the reaction Al(N(CH3)2)2* + TiCl4* → Al(N(CH3)2)2Cl* + TiCl3* on Al-terminated γ-TiAl(110) by rev-vdW-DF2 (remark: the program warned about an electronic state; close to its periodic image, so may depend on the cell's size) => Ti-Cl bond length in the transition state (breaking bond) 3.84 Å, d(Al–Cl) at the transition state for the incipient bond 3.15 Å, TS imaginary mode frequency with a frozen slab (absolute value) 79 cm⁻¹, total net Bader charge of the adsorbed species in the TS geometry -2.60 e, change in forward activation energy on including zero-point energy -0.01 eV
the reaction Ti(NH2)CpCl2* → Ti(NH2)CpCl* + Cl* on N/Ti-terminated TiN(100) by rev-vdW-DF2 => Ti-Cl bond length in the transition state (breaking bond) 3.28 Å, TS imaginary mode frequency with a frozen slab (absolute value) 55 cm⁻¹, total net Bader charge of the adsorbed species in the TS geometry -0.73 e, change in forward activation energy on including zero-point energy -0.02 eV
reaction Al(C2H5)3* + Ti(N(CH3)2)2Cl2* → Al(C2H5)3Cl* + Ti(N(CH3)2)2Cl* on Al-terminated Al3Ti(110) by rev-vdW-DF2 (remark: the program warned about an electronic state; close to its periodic image, so may depend on the cell's size; a lower path, on which other bonds change too, may exist; a reactant or product has no intact minimum) => Ti-Cl bond length in the transition state (breaking bond) 3.73 Å, d(Al–Cl) at the transition state for the incipient bond 2.52 Å, TS imaginary mode frequency with a frozen slab (absolute value) 45 cm⁻¹, total net Bader charge of the adsorbed species in the TS geometry -1.68 e
reaction Ti(N(CH3)2)2Cl2* → Ti(N(CH3)2)2Cl* + Cl* on Si-terminated C54-TiSi2(111) by rev-vdW-DF2 => Ti-Cl bond length in the transition state (breaking bond) 3.30 Å, TS imaginary mode frequency with a frozen slab (absolute value) 92 cm⁻¹, total net Bader charge of the adsorbed species in the TS geometry -1.22 e, change in forward activation energy on including zero-point energy -0.04 eV